DFT results

* Mn3NbIn8 (P3m1, no. 156), P = 10 GPa: DFT (PBEsol) atomic volume 19 Å³ per atom